Computed values

Task: estimate the RPBE on r²SCAN geometries result for In on Ti's site in amorphous Ti42C17N41 (mean over sites) (remark: not checked against measurements; a learned potential made the glass; some hops differ from the host atom's; some hops end in hardly any well; sites were chosen for an easy hop of the host's atom).
Answer: ΔQ relative to Ti self-diffusion (ΔEm − Eb, vacancy mechanism, Eb > 0 for attraction) -1.57 eV

Q: What does PBEsol on r²SCAN geometries give for an Cu atom occupying an Ti site in amorphous Ti₄₂C₁₇N₄₁ (site-averaged) (remark: not checked against measurements; a learned potential made the glass; some hops end in hardly any well; some hops differ from the host atom's; sites were chosen for an easy hop of the host's atom)?
A: The ΔQ relative to Ti self-diffusion (ΔEm − Eb, vacancy mechanism, Eb > 0 for attraction) is -0.89 eV.

Q: What does PBEsol on r²SCAN geometries give for Ru on Ti's site in amorphous Ti38B25N37 (mean over sites) (remark: not checked against measurements; a learned potential made the glass; the electronic state varies in some hops; some hops differ from the host atom's; sites were chosen for an easy hop of the host's atom)?
A: The ΔQ relative to Ti self-diffusion (ΔEm − Eb, vacancy mechanism, Eb > 0 for attraction) is 0.76 eV.

Task: estimate the r2SCAN meta-GGA result for Cu on Ti's site in amorphous Ti42Si8N50 (mean over sites) (remark: not checked against measurements; a learned potential made the glass; other atoms move most in some hops; some hops end in hardly any well; some hops differ from the host atom's; sites were chosen for an easy hop of the host's atom).
Answer: ΔQ relative to Ti self-diffusion (ΔEm − Eb, vacancy mechanism, Eb > 0 for attraction) -0.74 eV